DFT results

HSE06+SOC run on anti-bixbyite magnesium nitride, valence-band holes finished: peak relaxation-time-normalized power factor at 300 K = 22 ×10¹⁰ W/(m K² s), peak relaxation-time-normalized power factor at 600 K = 30 ×10¹⁰ W/(m K² s), peak relaxation-time-normalized power factor at 900 K = 34 ×10¹⁰ W/(m K² s)